Q: What does DD-RSH-CAM give for Ru on Pb's site in rock-salt PbSe (Fm-3m) (remark: spin-orbit coupling matters here, and is left out; less sure for a partly filled d or f shell; this method missed its lab check)?
A: The (0/1+) level relative to the valence band maximum is 0.27 eV and the (0/1+) level's depth below the conduction band minimum is 0.26 eV.

Q: What does ωB97M-V//r²SCAN+rVV10 give for the reaction Ga(HCOO)3* → Ga(HCOO)3(g) at the added Ga atom (originally bonded to 6 F) on GaF3(01-12) with an extra GaF3 formula unit (in-plane supercell area: 2.01 nm2) (remark: not checked against measurements; a state is an ion pair, not a neutral adsorbed molecule; a state may be metastable)?
A: The E_des(etch product) is 3.53 eV.

Task: estimate the ωB97M-V/SMD//B3LYP-D4 result for the first transition state in the aqueous cleavage of the Si-N bond of Si(OPO(OH)2)(OH)2-NHSiH3 (a cluster model of nitride in phosphoric acid) by H3PO4 with H3O⁺ (3 further explicit waters, etchant at 1 mol/L, its parts already together, associative path; at this point: Si-O forms and H transfer).
Answer: Wiberg bond index (WBI) for the Si-N bond to the departing group 0.53, IAO atomic charge at the Si centre 1.90 e, q_IAO(leaving N) -0.94 e and WBI(Si–O, forming) 0.14

Q: What does DD-RSH-CAM give for Ir_La in A-La2O3?
A: The free-to-bound emission linewidth at room temperature (hole capture in charge state -1) is 0.70 eV.

Task: estimate the r²SCAN result for C on O's site next to Si on Hf's site in HfO2 (Pca21) (charge +2, at a 4-fold site of O, C1 symmetry, atom: the defect's C, with 2 O, 1 Si and 2 Hf as neighbours) (remark: the structure may be metastable in r2SCAN).
Answer: largest principal self-force constant with all other atoms frozen 31.0 eV/Å², self-force constant along the middle principal axis with the rest of the lattice frozen 19.6 eV/Å² and lowest eigenvalue of the single-atom Hessian (all other atoms frozen) 9.89 eV/Å²

Task: estimate the LAK on r²SCAN geometries result for an O atom (bonded to 2 In and 1 Ga; 3.54 Å from the defect) at an O vacancy (charge 0; the missing O was bonded to 3 In and 1 Zn; nearest metals In at 1.7 Å, Zn at 1.9 Å, In at 2.5 Å, In at 2.6 Å and In at 3.2 Å) in amorphous In-Ga-Zn-O (In:Ga:Zn = 2:1:3) (remark: such values missed their lab check; a learned potential made the glass; includes a lasting rearrangement of the glass).
Answer: ¹⁷O quadrupolar coupling constant C_Q 4.81 MHz

Task: estimate the RPBE//rev-vdW-DF2 result for the reaction Si3H8* → SiH3SiH2SiH2* + H* on Si-terminated PtSi(011) (axes b < a < c) precovered with 5.1 F per nm² (1.58 nm² cell) (remark: not checked against measurements; it may split as it lands).
Answer: reaction energy for separately adsorbed reactants and products 0.21 eV

Q: What does binary-encounter-Bethe (BEB) theory on G0W0 levels//ωB97X-D3(BJ) give for gaseous FeI2(CO)3 (name: tricarbonyldiiodoiron) (remark: not checked against measurements; a ground state's spin is unsure)?
A: The Maxwellian-averaged ionization rate coefficient at an electron temperature of 2 eV is 1.1e-15 m³/s, the Maxwellian-averaged ionization rate coefficient at an electron temperature of 3 eV is 7.3e-15 m³/s, the Maxwellian-averaged ionization rate coefficient at an electron temperature of 5 eV is 3.9e-14 m³/s and the Maxwellian-averaged ionization rate coefficient at an electron temperature of 10 eV is 1.7e-13 m³/s.

Task: estimate the DD-PBE0 on HSE06 geometries result for Nb on Zr's site next to interstitial F in monoclinic ZrO2 (P21/c) (charge -2, spin 1, about C1 symmetry, nucleus: O with 3 Zr at 2.15 to 2.26 Å and 1 Nb at 2.18 Å, 2.18 Å from the atom with the most spin).
Answer: ¹⁷O A_iso 0.90 MHz, ¹⁷O anisotropic hfi parameter (A∥ − a)/2 2.08 MHz, quadrupolar coupling constant χ of oxygen-17 0.98 MHz and Voronoi spin population of the atom 0.065 electrons

Q: What does HSE06 on r²SCAN geometries give for an O atom (bonded to 4 In at 2.10 to 2.22 Å) in amorphous In-Ga-Zn-O (In:Ga:Zn = 4:1:1) (undefected host, quenched structure no. 5) (remark: such values missed their lab check; a learned potential made the glass)?
A: The ¹⁷O quadrupolar coupling constant C_Q is -1.92 MHz.

Q: What does r²SCAN give for an O atom (bonded to 1 In, 1 Ga and 2 Zn; 3.59 Å from the defect) at an O vacancy (charge 0; the missing O was bonded to 1 In, 2 Ga and 1 Zn; nearest metals Ga at 1.8 Å, In at 1.8 Å, Zn at 2.5 Å, Ga at 2.5 Å and Ga at 3.5 Å) in amorphous In-Ga-Zn-O (In:Ga:Zn = 3:2:1) (remark: not checked against measurements; a learned potential made the glass; with the core hole its sign may differ)?
A: The O 1s binding energy shift without final-state effects, relative to the O average in the defect-free film is 0.65 eV and the initial-state oxygen 1s core-electron binding energy minus that of the same atom without the defect is 0.10 eV.

Task: estimate the r²SCAN result for the Al_Si-F_O associate in ZrSiO4 (I41/amd, #141) (lowest formation energy configuration for each q) (remark: not checked against measurements).
Answer: trace of the relaxation volume tensor for q = -1, E_F at the VBM 9.0 Å3 and charge-state -1 relaxation volume, Fermi level pinned to the conduction band edge 4.5 Å3

Task: estimate the HSE06 + one-dimensional multiphonon theory result for the P_Si-v_C associate in 4H-SiC (C k site and Si k site, total magnetization 0 μB at defect charge +1 and 1 μB at 0, relaxed to a metastable local minimum at charge +1) (remark: the carrier changes its orbital on the way; other routes probably dominate; such values missed their lab check badly, and real capture can be far faster).
Answer: σ_p(T = 300 K) for direct multiphonon capture of a hole at a defect of charge 0 3.9e-24 cm², σ_p(T = 150 K) for direct multiphonon capture of a hole at a defect of charge 0 1.5e-24 cm², σ_p(T = 450 K) for direct multiphonon capture of a hole at a defect of charge 0 1.4e-23 cm², C_p (300 K, direct multiphonon capture, defect charge q = 0 before capture) 3.5e-17 cm³/s and activation energy of the hole capture cross section near 300 K for charge state 0 0.06 eV

Task: estimate the ωB97M-V//ωB97X-D3(BJ) result for the gas-phase dissociation NbF5(NCMe) → NbF4(NCMe) + F (NCMe: acetonitrile) (remark: not checked against measurements).
Answer: bond dissociation energy D_0 5.24 eV

Task: estimate the HSE06 on r²SCAN geometries result for a Zn atom (bonded to 4 O; 3.94 Å from the defect) at an O vacancy holding two H (charge +2; as one H on metal and a hydroxyl; the missing O was bonded to 3 In; nearest metals In at 1.9 Å, In at 2.3 Å, In at 2.7 Å, Zn at 3.3 Å and Zn at 3.4 Å) in amorphous InZnO_x (In/Zn = 1/1) (remark: such values missed their lab check; a learned potential made the glass; includes a lasting rearrangement of the glass).
Answer: QCC C_Q for Zn-67 35.3 MHz

Task: estimate the GGA-PBEsol result for 5-atom magnesium cluster on the (0001) surface of titanium (most stable structure located, not reacted with the substrate) (remark: the same calculation in r2SCAN+rVV10 missed its lab check; a larger cell may hold a lower, longer shape; the program warned about an electronic state; the slab's magnetism may be an artefact).
Answer: average adatom–adatom binding energy per atom of the cluster, isolated-adatom reference (positive = attractive) 0.01 eV, ΔE for detaching one adatom to infinite separation on the surface -0.07 eV, energy per atom above the bulk-metal reference -0.43 eV, mean adsorption energy per atom relative to free atoms (positive = exothermic) 2.15 eV and ΔE of fission into supported clusters of size 3 and 2 -0.08 eV